At the DFT (r2SCAN) level, BaRhGe2 in Cmcm shows an elastic stiffness C44 of 34.8 GPa, an elastic stiffness C55 of 25.0 GPa and an elastic stiffness C66 of 37.8 GPa.
According to DFT (r2SCAN), LiBr·H2O in Cmcm has an elastic stiffness C11 of 46.8 GPa, an elastic stiffness C12 of 14.5 GPa, an elastic stiffness C13 of 16.3 GPa, an elastic stiffness C22 of 42.1 GPa, an elastic stiffness C23 of 16.5 GPa and an elastic stiffness C33 of 47.7 GPa.
At the DFT (r2SCAN) level, Hf2CrB2 in P4/mbm shows an elastic stiffness C11 of 368 GPa, an elastic stiffness C12 of 115 GPa, an elastic stiffness C13 of 109 GPa, an elastic stiffness C33 of 325 GPa, an elastic stiffness C44 of 189 GPa and an elastic stiffness C66 of 150 GPa.
At the DFT (r2SCAN) level, La3RhPt in P21/m shows an elastic stiffness C46 of -2.3 GPa.
At the r2SCAN+rVV10 level, CaSeO4·2H2O in C2/c shows an elastic stiffness C44 of 13.9 GPa, an elastic stiffness C55 of 21.8 GPa, an elastic stiffness C66 of 10.1 GPa, an elastic stiffness C15 of -6.3 GPa, an elastic stiffness C25 of -6.3 GPa and an elastic stiffness C35 of -9.1 GPa.
At the DFT (r2SCAN) level, BaSc2S4 in Cmcm shows an elastic stiffness C11 of 132 GPa, an elastic stiffness C12 of 44.2 GPa, an elastic stiffness C13 of 41.0 GPa, an elastic stiffness C22 of 108 GPa, an elastic stiffness C23 of 58.1 GPa and an elastic stiffness C33 of 115 GPa.
According to DFT (r2SCAN), LN in C2/m (remark: elastically unstable) has an elastic stiffness C46 of -24.4 GPa.
According to DFT (r2SCAN), Ca3In2Si4 in C2/m has an elastic stiffness C44 of 22.5 GPa, an elastic stiffness C55 of 30.9 GPa, an elastic stiffness C66 of 37.9 GPa, an elastic stiffness C15 of 1.8 GPa, an elastic stiffness C25 of -9.0 GPa and an elastic stiffness C35 of -2.0 GPa.
According to DFT (r2SCAN), Zn3Al7 in C2/m has an elastic stiffness C44 of 33.9 GPa, an elastic stiffness C55 of 33.5 GPa, an elastic stiffness C66 of 34.2 GPa, an elastic stiffness C15 of -0.2 GPa, an elastic stiffness C25 of -0.1 GPa and an elastic stiffness C35 of -1.2 GPa.
At the r2SCAN+rVV10 level, Sr2AgBiS4 in P2/m shows an elastic stiffness C11 of 97.8 GPa, an elastic stiffness C12 of 41.2 GPa, an elastic stiffness C13 of 46.7 GPa, an elastic stiffness C22 of 103 GPa, an elastic stiffness C23 of 45.1 GPa and an elastic stiffness C33 of 91.0 GPa.
At the DFT (r2SCAN) level, Ni2In-type calcium fluoride (remark: elastically unstable) shows an elastic stiffness C11 of 108 GPa, an elastic stiffness C12 of 192 GPa, an elastic stiffness C13 of 53.7 GPa, an elastic stiffness C33 of 67.8 GPa and an elastic stiffness C44 of 48.6 GPa.
According to DFT (r2SCAN), strontium metaphosphate in P21/c has an elastic stiffness C11 of 120 GPa, an elastic stiffness C12 of 29.7 GPa, an elastic stiffness C13 of 24.0 GPa, an elastic stiffness C22 of 75.3 GPa, an elastic stiffness C23 of 41.2 GPa and an elastic stiffness C33 of 85.3 GPa.
According to DFT (r2SCAN), BaCaAlF7 in P2/c has an elastic stiffness C11 of 105 GPa, an elastic stiffness C12 of 51.3 GPa, an elastic stiffness C13 of 43.8 GPa, an elastic stiffness C22 of 101 GPa, an elastic stiffness C23 of 41.7 GPa and an elastic stiffness C33 of 144 GPa.
At the DFT (r2SCAN) level, CaCuCrSe3 in P21/m shows an elastic stiffness C11 of 69.9 GPa, an elastic stiffness C12 of 32.6 GPa, an elastic stiffness C13 of 49.6 GPa, an elastic stiffness C22 of 137 GPa, an elastic stiffness C23 of 35.9 GPa and an elastic stiffness C33 of 105 GPa.
At the DFT (r2SCAN) level, Sr3GeN3 in R-3 shows an elastic stiffness C15 of -3.3 GPa.
According to DFT (r2SCAN), Y2Fe2C3 in C2/m has an elastic stiffness C46 of 13.6 GPa.
At the DFT (r2SCAN) level, K2MnCr2S6 in C2/m shows an elastic stiffness C44 of 20.3 GPa, an elastic stiffness C55 of 20.3 GPa, an elastic stiffness C66 of 42.9 GPa, an elastic stiffness C15 of -10.2 GPa, an elastic stiffness C25 of 9.3 GPa and an elastic stiffness C35 of -0.7 GPa.
According to DFT (r2SCAN), Nb6CoRu in Pm-3 has an elastic stiffness C11 of 370 GPa, an elastic stiffness C12 of 119 GPa and an elastic stiffness C44 of 55.4 GPa.
At the r2SCAN+rVV10 level, C12H8CuN8NiO4 in C2/c shows an elastic stiffness C46 of -6.3 GPa.
At the r2SCAN+rVV10 level, CdZnTeSe in I212121 shows an elastic stiffness C44 of 26.6 GPa, an elastic stiffness C55 of 26.9 GPa and an elastic stiffness C66 of 27.6 GPa.
According to DFT (r2SCAN), Nd2Ni2Al in Immm has an elastic stiffness C11 of 135 GPa, an elastic stiffness C12 of 57.8 GPa, an elastic stiffness C13 of 80.6 GPa, an elastic stiffness C22 of 132 GPa, an elastic stiffness C23 of 54.9 GPa and an elastic stiffness C33 of 113 GPa.
According to DFT (r2SCAN), SrRhC2 in Amm2 has an elastic stiffness C44 of 0.8 GPa, an elastic stiffness C55 of 42.5 GPa and an elastic stiffness C66 of 38.5 GPa.
According to r2SCAN+rVV10, C16H16O14U in P-1 has an elastic stiffness C11 of 44.0 GPa, an elastic stiffness C12 of 17.2 GPa, an elastic stiffness C13 of 18.5 GPa, an elastic stiffness C22 of 18.8 GPa, an elastic stiffness C23 of 11.7 GPa and an elastic stiffness C33 of 89.9 GPa.
According to DFT (r2SCAN), Hf3ZnC2 in P63/mmc has an elastic stiffness C11 of 351 GPa, an elastic stiffness C12 of 88.2 GPa, an elastic stiffness C13 of 68.0 GPa, an elastic stiffness C33 of 256 GPa and an elastic stiffness C44 of 78.4 GPa.